Simulation summary

r2SCAN+rVV10//rev-vdW-DF2 run on SiH3N(CH3)2 adsorbed on Si-terminated tetragonal MoSi2(112) precovered with 4.0 N(CH3)2 per nm², 1.24 nm² cell (remark: the same calculation in rev-vdW-DF2 missed its lab check on clean surfaces) finished: E_ad (negative = bound) = -0.40 eV